DFT results

amorphous SiO₂ with a monoclinic HfO₂(001) overlayer, added Y atom (bonded to 6 O at 2.06 to 2.87 Å; 0.9 Å into the monoclinic HfO2 from the interface) at Y on Hf's site (charge -1; 0.9 Å into the monoclinic HfO2 from the interface) in a stack
functional: PBEsol ΔSCF on HSE06 geometries
remark: atoms' shifts narrowly missed their lab check; one small model of the interface
difference of the Y 3d binding energy from that of gaseous YF3 (the solid's counted from the valence band maximum of monoclinic HfO2, and the gas's from the vacuum level): -10.82 eV

HF₂⁻-induced Si–Si cleavage of SiF₃-SiH₂OH in water (cluster model for Si), 3 added explicit waters, c(etchant) = 1 mol/L, along the associative path
functional: r2SCAN-D4/SMD//B3LYP-D4
remark: this method missed its lab check; the change with temperature is unreliable
common logarithm of the transition-state theory (TST) rate per bond per second in 1 molar etchant at 80 °C: 3.5

In-Zn-O in the amorphous phase (In:Zn at. ratio 1:3), O atom (bonded to 1 In and 3 Zn; 3.21 Å from the defect) at interstitial H (charge -1; as H on metal; nearest metals In at 1.8 Å, Zn at 2.5 Å, Zn at 2.6 Å, Zn at 2.7 Å and Zn at 3.2 Å)
functional: r2SCAN meta-GGA
remark: such values missed their lab check; a learned potential made the glass; usually not the lowest form at this charge
nuclear quadrupole coupling constant C_Q of ¹⁷O: -2.43 MHz
η (EFG): 0.62

oxygen vacancy (V_O) close to the interface between amorphous HfO₂ and amorphous Al₂O₃, within a-Al₂O₃, 4.1 Å beyond interface 1, first shell of 3 Al
functional: r2SCAN meta-GGA
remark: one site in one model; a metastable level in HSE06; not converged with the cell's size; the same calculation in HSE06 missed its lab check
E_t − E_v (+1/0), a-HfO₂: 2.99 eV

amorphous silicon oxycarbide with 9% C and no H (modelled as Si42C10O64), reaction Si-C + H2S → Si-SH + H-C of one molecule with one Si-C bond, at one 1.93 Å bond picked as typical, with the attacked Si bonded to 2 O and 2 C, and the leaving C to 4 Si at angles of 108°, 111° and 127° to the bond, with the molecule beside it, before it reacts
functional: r2SCAN+rVV10
remark: the glass is a bond-switching model
Bader charge on the attacked Si atom: 3.00 e
net atomic charge of the leaving C from Bader analysis: -2.74 e
net atomic charge of the molecule's S from Bader analysis: 0.07 e
Bader charge on the transferred H atom: -0.02 e

In-Ga-Zn oxide (amorphous, 1:1:2 metal atomic ratio), Ga atom (bonded to 4 O; 2.29 Å from the defect) at interstitial H (charge -1; as a hydroxyl; nearest metals Ga at 2.3 Å, Zn at 2.5 Å, Ga at 2.5 Å, Ga at 2.8 Å and Zn at 3.0 Å)
functional: HSE06 on r2SCAN geometries
remark: such values missed their lab check; a learned potential made the glass; metals trap two of the electrons, and in HSE06 such forms are almost never as stable as charge +1; includes a lasting rearrangement of the glass
C_Q(⁷¹Ga): 12.2 MHz

wurtzite AlN [P63mc], C on N's site next to Y on Al's site, charge 0, spin 1/2, about C3v symmetry, nucleus: Al with 4 N at 1.90 to 1.92 Å, 2.73 Å from the atom with the most spin
functional: HSE06 hybrid DFT
remark: the isotropic part lacks core polarization
smallest-magnitude principal value of the ²⁷Al hyperfine tensor: -3.93 MHz
aluminum-27 A-tensor principal value ranked second by magnitude: -5.55 MHz
largest-magnitude principal value of the ²⁷Al hyperfine tensor: -5.55 MHz

SiHI2 adsorbed on Si-terminated CoSi2(111) precovered with 3.6 CO per nm², 1.12 nm² cell
functional: rev-vdW-DF2
remark: this method missed its lab check on clean surfaces
ΔE_f (vs. HI(g), SiH₄(g), H₂(g)): -2.37 eV

In-Ga-Zn oxide (amorphous, 5:1:3 metal atomic ratio), O atom (bonded to 1 In, 1 Ga and 2 Zn; 3.05 Å from the defect) at an O vacancy with one H 3.0 Å away (charge -1; as H on metal; the missing O was bonded to 1 Ga and 2 Zn; the metals nearest to the vacant site are Ga at 1.6 Å, Zn at 1.7 Å, Zn at 2.0 Å, Zn at 3.0 Å and Zn at 3.2 Å)
functional: r2SCAN meta-GGA
remark: not checked against measurements; a learned potential made the glass; it may ionize in a larger cell; metals trap two of the electrons, and in HSE06 such forms are almost never as stable as charge +1; without the cell's charged background, about 0.2 eV higher per unit of positive charge; with the core hole its sign may differ
O 1s BE shift (initial state only) vs. mean O BE of the defect-free film: -0.04 eV
initial-state O 1s core-level binding energy shift relative to the same atom in the defect-free structure: 0.05 eV

Mg₃CdTe₄ [P4̄3m, No. 215], Pb-on-Cd substitution (Pb_Cd), ordered phase of the alloy
functional: r2SCAN+rVV10 with HSE06 band edges
remark: spin-orbit coupling matters here, and is left out; the host's gap may be too narrow
donor level (+/0) above E_v: 0.83 eV
donor level (+/0) below E_c: 1.92 eV

substitutionally As-doped HfS₂ (P-3m1, 1.04% of S sites, 3.1×10²⁰ cm⁻³), layered bulk, periodic dopants (q = 0), undoped r2SCAN+rVV10 cell, w/o SOC
functional: TASK on r2SCAN+rVV10 geometries
remark: not checked against measurements; one dopant per cell can't show mixed charge states
ratio of free-carrier concentration in the host bands to dopant concentration: 0.00

amorphous InGaZnO4 (cooled at 3 K/ps), Zn atom (bonded to 5 O; 3.76 Å from the defect) at an O vacancy with one H 3.4 Å away (charge -1; as H on metal; the missing O was bonded to 2 Ga and 2 Zn; the metals nearest to the vacant site are Zn at 1.3 Å, Zn at 1.6 Å, Ga at 2.3 Å, In at 2.8 Å and Ga at 3.2 Å)
functional: r2SCAN meta-GGA
remark: not checked against measurements; a learned potential made the glass; it may ionize in a larger cell; metals trap two of the electrons, and in HSE06 such forms are almost never as stable as charge +1; without the cell's charged background, about 0.2 eV higher per unit of positive charge; with the core hole its sign may differ
Zn 1s BE shift (initial state only) vs. mean Zn BE of the defect-free film: 0.14 eV
initial-state Zn 1s core-level binding energy shift relative to the same atom in the defect-free structure: -0.04 eV

formation of SeH(GeH₃) and GeH₂F(OH) from HF and Se(GeH₃)(GeH₂OH) in aqueous solution, in pure water, 1 M undissociated molecules, continuum solvation only
functional: r2SCAN-D4/SMD//B3LYP-D4
remark: checked against only a few measurements; the continuum hydrates HF too weakly
ΔG of reaction (25 °C): -14.9 kJ/mol

NiSi2 [Fm-3m], Rh on Si's site, rich limits set by the pure elements or spontaneous vacancies, ignoring other compounds
functional: optB86b-vdW on r2SCAN geometries
remark: not checked against measurements; may not be converged with the cell's size
dissolution energy of Rh from bulk Rh (Ni-rich): -1.38 eV
dissolution energy of Rh from bulk Rh (Si-rich): -0.89 eV

isolated Au adatom on Ag(100)
functional: RPBE
remark: the same calculation in r2SCAN+rVV10 missed its lab check on metal adatoms
E_ads (vs. isolated atom, negative = bound): -2.321 eV

Ru₂Al₃ [I4/mmm, No. 139], anti-site disordering, LRO parameter S = 0.50 (S = 1 ordered, S = 0 random), ferromagnetic starting moments, static lattice, direction-averaged
functional: PBEsol + Kubo-Greenwood
remark: not checked against measurements; a cell changed shape, which a film might not allow; relaxed without spin
spin-up residual resistivity (spin parallel to the initial moments): 480 uOhm cm
single-spin-channel residual resistivity ρ_0 (spin antiparallel to the initial magnetisation): 480 uOhm cm